Relaxed structures from a DFT study of CO adsorbed on bare Si(111), with adatoms and rest atoms (2×2)

They can include metastable forms and reference structures, such as a clean host or a free molecule. Learned potentials proposed many of the starting structures, and made any amorphous part.

A slab (CH12OSi75), relaxed in r2SCAN+rVV10 with the first 36 atoms held:
89
Lattice="13.3149 0 0 -6.6574 11.531 0 0 0 27" pbc="T T F"
H 2.221 0.004 5
H 8.894 0.004 5.002
H 5.543 1.939 5.002
H 12.199 1.91 5.002
H 2.236 3.848 5.002
H 8.879 3.847 5
H -1.115 5.782 5.002
H 5.541 5.754 5.002
H -4.421 7.691 5.002
H 2.221 7.691 5
H -1.116 9.598 5.002
H 5.543 9.626 5.002
Si 2.219 0 6.497
Si 8.877 0 6.497
Si -1.11 1.922 6.497
Si 5.548 1.922 6.497
Si 2.219 3.844 6.497
Si 8.877 3.844 6.497
Si -1.11 5.766 6.497
Si 5.548 5.766 6.497
Si -4.438 7.687 6.497
Si 2.219 7.687 6.497
Si -1.11 9.609 6.497
Si 5.548 9.609 6.497
Si 0 0 7.282
Si 6.657 0 7.282
Si 3.329 1.922 7.282
Si 9.986 1.922 7.282
Si 0 3.844 7.282
Si 6.657 3.844 7.282
Si -3.329 5.766 7.282
Si 3.329 5.766 7.282
Si 0 7.687 7.282
Si 6.657 7.687 7.282
Si -3.329 9.609 7.282
Si 3.329 9.609 7.282
Si 3.297 1.859 9.631
Si 9.955 1.988 9.631
Si 6.73 3.85 9.631
Si 9.953 5.708 9.612
Si 3.29 5.827 9.631
Si 0.068 7.689 9.612
Si 3.289 9.55 9.631
Si -3.362 9.669 9.612
Si -6.585 11.528 9.631
Si 6.659 0.003 9.67
Si 0.001 3.845 9.67
Si 6.657 7.689 9.67
Si -2.219 7.689 10.024
Si 11.096 0.001 10.072
Si 4.439 3.845 10.072
Si 1.103 1.935 10.52
Si 7.761 1.912 10.52
Si -2.201 3.853 10.523
Si 1.094 5.756 10.523
Si 7.766 5.786 10.523
Si 4.452 7.689 10.52
Si 1.094 9.622 10.523
Si 7.766 9.592 10.523
Si -2.201 11.524 10.523
Si -2.217 7.691 12.246
Si 11.098 0.005 12.341
Si 4.441 3.849 12.341
Si 1.183 1.802 12.927
Si 7.838 2.046 12.927
Si 10.957 3.853 12.933
Si 7.844 5.65 12.933
Si 1.175 5.891 12.933
Si 4.298 7.691 12.927
Si 1.177 9.488 12.933
Si -5.473 9.729 12.933
Si -2.358 11.529 12.933
Si -1.185 5.9 13.447
Si -4.285 7.69 13.447
Si -1.184 9.481 13.446
Si 8.984 0 13.457
Si 12.153 1.834 13.457
Si 5.494 2.016 13.457
Si 2.327 3.848 13.457
Si 5.498 5.677 13.457
Si 5.497 9.705 13.457
Si 2.22 0.002 14.036
Si 8.877 3.846 14.036
Si 2.219 7.689 14.036
Si 11.097 0.003 14.738
Si 4.439 3.846 14.738
Si -2.217 7.691 14.758
C -2.239 7.692 16.633
O -2.264 7.695 17.771

A slab (CH12OSi75), relaxed in r2SCAN+rVV10 with the first 36 atoms held:
89
Lattice="13.3149 0 0 -6.6574 11.531 0 0 0 27" pbc="T T F"
H 2.221 0.004 5
H 8.894 0.004 5.002
H 5.543 1.939 5.002
H 12.199 1.91 5.002
H 2.236 3.848 5.002
H 8.879 3.847 5
H -1.115 5.782 5.002
H 5.541 5.754 5.002
H -4.421 7.691 5.002
H 2.221 7.691 5
H -1.116 9.598 5.002
H 5.543 9.626 5.002
Si 2.219 0 6.497
Si 8.877 0 6.497
Si -1.11 1.922 6.497
Si 5.548 1.922 6.497
Si 2.219 3.844 6.497
Si 8.877 3.844 6.497
Si -1.11 5.766 6.497
Si 5.548 5.766 6.497
Si -4.438 7.687 6.497
Si 2.219 7.687 6.497
Si -1.11 9.609 6.497
Si 5.548 9.609 6.497
Si 0 0 7.282
Si 6.657 0 7.282
Si 3.329 1.922 7.282
Si 9.986 1.922 7.282
Si 0 3.844 7.282
Si 6.657 3.844 7.282
Si -3.329 5.766 7.282
Si 3.329 5.766 7.282
Si 0 7.687 7.282
Si 6.657 7.687 7.282
Si -3.329 9.609 7.282
Si 3.329 9.609 7.282
Si 0.072 0.002 9.625
Si 3.294 1.862 9.626
Si 9.952 1.985 9.626
Si 6.729 3.846 9.626
Si 9.951 5.705 9.625
Si 3.294 5.828 9.625
Si 0.071 7.689 9.626
Si 3.293 9.55 9.625
Si -3.362 9.672 9.625
Si 6.658 0.002 9.668
Si 0.001 3.846 9.668
Si 6.659 7.689 9.665
Si 11.097 0 10.064
Si 4.439 3.845 10.065
Si -2.22 7.688 10.065
Si 4.455 0.002 10.518
Si 1.103 1.937 10.517
Si 7.76 1.911 10.518
Si -2.203 3.845 10.518
Si 1.103 5.755 10.518
Si 7.76 5.781 10.516
Si 4.455 7.689 10.513
Si 1.102 9.624 10.518
Si 7.761 9.598 10.515
Si 11.098 0.009 12.332
Si 4.441 3.851 12.333
Si -2.216 7.695 12.333
Si 4.297 0.005 12.922
Si 1.184 1.802 12.921
Si 7.84 2.05 12.922
Si 10.954 3.85 12.922
Si 7.842 5.648 12.918
Si 1.183 5.893 12.923
Si 4.298 7.693 12.913
Si 1.185 9.489 12.922
Si -5.475 9.735 12.917
Si 8.987 0.004 13.448
Si 12.154 1.834 13.448
Si 5.495 2.02 13.448
Si 2.33 3.848 13.449
Si 5.499 5.681 13.445
Si -1.162 5.864 13.448
Si -4.331 7.691 13.448
Si -1.161 9.521 13.448
Si 5.497 9.705 13.443
Si 2.219 0.001 14.031
Si 8.877 3.85 14.031
Si 2.226 7.691 14.031
Si 11.1 0 14.729
Si 4.442 3.852 14.73
Si -2.221 7.692 14.73
C 6.447 7.735 16.023
O 6.09 7.782 17.091

A slab (CH12OSi75), relaxed in r2SCAN+rVV10 with the first 36 atoms held:
89
Lattice="13.3149 0 0 -6.6574 11.531 0 0 0 27" pbc="T T F"
H 2.221 0.004 5
H 8.894 0.004 5.002
H 5.543 1.939 5.002
H 12.199 1.91 5.002
H 2.236 3.848 5.002
H 8.879 3.847 5
H -1.115 5.782 5.002
H 5.541 5.754 5.002
H -4.421 7.691 5.002
H 2.221 7.691 5
H -1.116 9.598 5.002
H 5.543 9.626 5.002
Si 2.219 0 6.497
Si 8.877 0 6.497
Si -1.11 1.922 6.497
Si 5.548 1.922 6.497
Si 2.219 3.844 6.497
Si 8.877 3.844 6.497
Si -1.11 5.766 6.497
Si 5.548 5.766 6.497
Si -4.438 7.687 6.497
Si 2.219 7.687 6.497
Si -1.11 9.609 6.497
Si 5.548 9.609 6.497
Si 0 0 7.282
Si 6.657 0 7.282
Si 3.329 1.922 7.282
Si 9.986 1.922 7.282
Si 0 3.844 7.282
Si 6.657 3.844 7.282
Si -3.329 5.766 7.282
Si 3.329 5.766 7.282
Si 0 7.687 7.282
Si 6.657 7.687 7.282
Si -3.329 9.609 7.282
Si 3.329 9.609 7.282
Si 0.072 0.002 9.626
Si 3.295 1.862 9.625
Si 9.951 1.984 9.625
Si 6.728 3.845 9.626
Si 9.951 5.706 9.625
Si 3.295 5.829 9.625
Si 0.072 7.689 9.626
Si 3.294 9.549 9.626
Si -3.362 9.671 9.626
Si 6.659 0.002 9.668
Si 0.002 3.846 9.665
Si 6.659 7.689 9.668
Si 11.097 0.001 10.065
Si 4.438 3.845 10.066
Si -2.218 7.688 10.065
Si 4.455 0.001 10.518
Si 1.103 1.937 10.515
Si 7.76 1.911 10.518
Si -2.202 3.845 10.512
Si 1.104 5.754 10.515
Si 7.76 5.78 10.518
Si 4.455 7.689 10.518
Si 1.103 9.624 10.517
Si 7.761 9.598 10.518
Si 11.099 0.006 12.333
Si 4.443 3.851 12.333
Si -2.216 7.696 12.333
Si 4.297 0.005 12.922
Si 1.185 1.804 12.917
Si 7.841 2.049 12.923
Si 10.955 3.848 12.913
Si 7.842 5.645 12.922
Si 1.183 5.89 12.918
Si 4.297 7.692 12.922
Si 1.185 9.489 12.921
Si -5.474 9.736 12.922
Si 8.987 0.003 13.448
Si 12.156 1.836 13.444
Si 5.496 2.02 13.448
Si 2.327 3.847 13.448
Si 5.497 5.676 13.448
Si -1.16 5.86 13.444
Si -4.328 7.691 13.448
Si -1.161 9.521 13.448
Si 5.495 9.707 13.448
Si 2.219 0.006 14.031
Si 8.883 3.847 14.031
Si 2.219 7.688 14.031
Si 11.1 0.007 14.729
Si 4.436 3.847 14.73
Si -2.215 7.687 14.729
C -0.22 3.851 16.012
O -0.626 3.856 17.063

A slab (CH12OSi75), relaxed in r2SCAN+rVV10 with the first 36 atoms held:
89
Lattice="13.3149 0 0 -6.6574 11.531 0 0 0 27" pbc="T T F"
H 2.221 0.004 5
H 8.894 0.004 5.002
H 5.543 1.939 5.002
H 12.199 1.91 5.002
H 2.236 3.848 5.002
H 8.879 3.847 5
H -1.115 5.782 5.002
H 5.541 5.754 5.002
H -4.421 7.691 5.002
H 2.221 7.691 5
H -1.116 9.598 5.002
H 5.543 9.626 5.002
Si 2.219 0 6.497
Si 8.877 0 6.497
Si -1.11 1.922 6.497
Si 5.548 1.922 6.497
Si 2.219 3.844 6.497
Si 8.877 3.844 6.497
Si -1.11 5.766 6.497
Si 5.548 5.766 6.497
Si -4.438 7.687 6.497
Si 2.219 7.687 6.497
Si -1.11 9.609 6.497
Si 5.548 9.609 6.497
Si 0 0 7.282
Si 6.657 0 7.282
Si 3.329 1.922 7.282
Si 9.986 1.922 7.282
Si 0 3.844 7.282
Si 6.657 3.844 7.282
Si -3.329 5.766 7.282
Si 3.329 5.766 7.282
Si 0 7.687 7.282
Si 6.657 7.687 7.282
Si -3.329 9.609 7.282
Si 3.329 9.609 7.282
Si 0.071 0.001 9.625
Si 3.295 1.861 9.625
Si 9.952 1.985 9.626
Si 6.728 3.846 9.626
Si 9.951 5.706 9.625
Si 3.294 5.829 9.626
Si 0.071 7.69 9.625
Si 3.294 9.55 9.626
Si -3.363 9.671 9.626
Si 6.658 0.002 9.668
Si 0.001 3.847 9.665
Si 6.659 7.689 9.668
Si 11.096 0.002 10.065
Si 4.438 3.845 10.065
Si -2.218 7.688 10.066
Si 4.455 0.001 10.518
Si 1.103 1.937 10.512
Si 7.76 1.911 10.518
Si -2.203 3.846 10.515
Si 1.103 5.755 10.516
Si 7.76 5.78 10.518
Si 4.455 7.689 10.518
Si 1.103 9.624 10.518
Si 7.761 9.598 10.518
Si 11.099 0.005 12.332
Si 4.445 3.85 12.332
Si -2.215 7.694 12.334
Si 4.296 0.005 12.922
Si 1.184 1.802 12.912
Si 7.841 2.049 12.922
Si 10.956 3.85 12.917
Si 7.842 5.646 12.922
Si 1.181 5.891 12.918
Si 4.297 7.692 12.921
Si 1.184 9.489 12.922
Si -5.474 9.736 12.922
Si 8.988 0.003 13.448
Si 12.156 1.836 13.443
Si 5.496 2.019 13.448
Si 2.327 3.847 13.443
Si 5.497 5.677 13.448
Si -1.16 5.86 13.449
Si -4.327 7.691 13.448
Si -1.161 9.52 13.448
Si 5.496 9.706 13.448
Si 2.219 0.007 14.031
Si 8.882 3.847 14.031
Si 2.219 7.688 14.031
Si 11.1 0.007 14.729
Si 4.436 3.847 14.729
Si -2.215 7.687 14.73
C 0.157 3.588 16.017
O 0.41 3.163 17.029
